{"formula": "OsGa2", "sg": "No. 70", "xc": "r²SCAN", "pressure derivative of the band gap [meV/GPa]": 3.6, "computed volumetric deformation potential of the energy gap [eV]": -0.70, "computed aV (lowest direct gap) [eV]": -0.82, "bulk modulus of elasticity [GPa]": 197}
{"formula": "C4H5N2O3P", "sg": "P21/c", "xc": "r2SCAN+rVV10", "electron band mass [m0]": 3.60}
{"formula": "Rb3Pb2USe6", "sg": "C2/m", "xc": "r2SCAN+rVV10", "hole effective mass along [100] [m0]": 0.67, "b-axis hole effective mass [m0]": 0.77, "effective hole mass along the ab-plane normal [m0]": 32}
{"formula": "Ba2Sr(BO3)2", "sg": "No. 166", "xc": "r²SCAN", "main component Vzz of the EFG tensor at O [×10²¹ V/m²]": -4.98, "electric field gradient asymmetry η at the oxygen nucleus": 0.77, "O quadrupolar coupling constant CQ (absolute value) [MHz]": 3.09, "highest ν_NQR(O) [MHz]": 0.847}